DFT-r2SCAN gives tetragonal La$_2$Rh$_2$In (space group No. 127) a magnetic moment of 0.00 μB/atom.

r2SCAN+U gives CsFeMoF6 (space group C2) a calculated least direct gap of 3.10 eV.

DFT-HSE06 predicts that monoclinic ordered Cs$_{0.5}$K$_{0.5}$PS$_3$ (space group No. 5) has a calculated band gap of 3.75 eV.

DFT-r2SCAN predicts that Pb₂CoTaO₆ (lead cobalt tantalum oxide) (space group I4mm, #107) has a largest atomic moment of 2.72 μB and a magnetisation of 0.34 T.

HSEsol gives triclinic SrGa$_2$GeSe$_6$ (space group No. 1) a calculated band gap of 2.83 eV.

DFT-r2SCAN gives orthorhombic SrCa$_2$UN$_4$ (space group No. 42) a formation energy of -1.40 eV/atom.

r2SCAN+U gives HgTaO3 (space group R-3) a volume of 21.3 Å³/atom.

r2SCAN+rVV10 predicts that trigonal Hg$_2$MnTe$_3$ (space group No. 156) has a magnetic moment of 0.00 μB/atom.

DFT-r2SCAN predicts that rhombohedral Sc$_2$Mn$_3$Fe (space group No. 166) has a volume of 16.5 Å³/atom.

DFT-r2SCAN gives tetragonal Mn$_2$CoNiSb$_2$ (space group No. 115) a density of 7.76 g/cm³, an energy above competing phases of 25 meV/atom, a cohesive energy of 3.75 eV/atom and a states at Fermi level of 0.43 per eV per atom.

DFT-r2SCAN gives orthorhombic Cu$_3$PS$_4$ (copper thiophosphate) (space group No. 31) an electronic permittivity by r2SCAN of 8.66.

r2SCAN+rVV10 predicts that tetragonal ordered ZnTe$_{0.8}$S$_{0.2}$ (space group No. 119) has a density of 5.51 g/cm³, an energy above competing phases of 35 meV/atom and a cohesive energy of 2.74 eV/atom.

DFT-r2SCAN predicts that hexagonal Ti$_2$SiB$_2$ (space group No. 194) has a magnetic moment of 0.00 μB/atom.

DFT-PBE gives tetragonal Ba$_3$TiO$_5$ (space group No. 140) a magnetic moment of 0.00 μB/atom.

HSEsol gives tetragonal NaCuSe (space group No. 129) a magnetic moment of 0.00 μB/atom.

DFT-PBEsol predicts that tetragonal Na$_2$BeC$_4$ (space group No. 122) has a formation energy of 0.34 eV/atom.